Simulation summary

## CuGeNS (space group P63mc)
SevenNet-0 (machine-learned potential) results
min. optical phonon freq. at Γ (imag. as negative): -116.4 cm^-1

## CdSe$_{3}$Zn$_{2}$ (space group #44), P = 4 GPa
HISS results
theoretical energy band gap: 2.60 eV

## CuRh$_{2}$Zr (space group #123)
PET-OMat-S (machine-learned potential) results
remark: without LO-TO splitting
highest optical phonon frequency at Γ: 210 cm^-1

## AlPt$_{2}$Ti$_{3}$ (space group #123)
PBEsol results
average volume per atom: 15.2 Å3/atom

## AlNb$_{2}$W$_{3}$ (space group #166), lattice fixed to that of Nb$_{2}$V$_{3}$Al
r2SCAN results
remark: doubtful
intraband plasma frequency ω$_{p}$ (isotropic average): 4.686 eV
Drude plasma frequency for light polarized along c: 4.255 eV

## SnZn4Se5 (space group Imm2), -0.5% biaxial strain in the (001) plane
PBEsol results
remark: without LO-TO splitting
highest optical phonon frequency at Γ: 226 cm^-1

## Ir$_{3}$Ru (space group #44)
r2SCAN results
crystallographic density D$_{x}$: 20.02 g/cm^3
⟨d$_{NN}$⟩: 2.686 Å
unit cell dimension a: 2.726 Å
length of lattice vector b: 8.735 Å
c-axis lattice parameter: 4.722 Å
average distance from Ru to its 12 nearest neighbors: 2.708 Å

## Mg$_{2}$OS$_{3}$Sn (space group #8)
HSE06 results
min. optical phonon freq. at Γ (imag. as negative): 84.99 cm^-1

## MgPb3SnSe5 (space group R3m), on the lattice of MgPb3SnS5
HSE06 results
theoretical energy band gap: 0.00 eV

## calcite calcium carbonate, P = 4 GPa
HSE06 results
theoretical energy band gap: 7.20 eV

## Ga$_{4}$O$_{12}$Sb$_{3}$Sc (space group #3)
r2SCAN results
remark: doubtful
harmonic average of the effective mass of holes over crystal directions: 1.274 m0

## Cu$_{7}$Rh (space group #123)
PET-OMAD-S (machine-learned potential) results
min. optical phonon freq. at Γ (imag. as negative): 119.4 cm^-1